Simulation summary

Q: What does DFT-PBEsol give for cubic BaMgBiTaO6 in F-43m (remark: without LO-TO splitting)?
A: The highest zone-center phonon is 818 cm-1.

Q: What does MEAM (force field) give for tetragonal Mn3Co4 in I4/mmm (remark: without LO-TO splitting)?
A: The highest zone-center phonon is 240 cm-1.

Task: estimate the SevenNet-l3i5 (machine-learned potential) result for rhombohedral HfWCSi in R3m (remark: without LO-TO splitting).
Answer: highest zone-center phonon 562 cm-1

Q: What does PET-OMat-S (machine-learned potential) give for orthorhombic Co6HfTaTiSi6 in Fmm2 (remark: without LO-TO splitting)?
A: The highest zone-center phonon is 528 cm-1.

Q: What does DFT-PBEsol give for monoclinic K2PdMg2Cl8 in C2/m (remark: without LO-TO splitting)?
A: The highest zone-center phonon is 369 cm-1.

Q: What does PBEsol+D3 give for tetragonal Li2BrI in P4/mmm (remark: without LO-TO splitting)?
A: The highest zone-center phonon is 315 cm-1.

Task: estimate the PET-OMat-S (machine-learned potential) result for hexagonal VCrCo6 in P-6m2 (remark: without LO-TO splitting).
Answer: highest zone-center phonon 306 cm-1

Task: estimate the DFT-HSE06 result for HfTaAg in P4/nmm (remark: without LO-TO splitting).
Answer: highest zone-center phonon 174 cm-1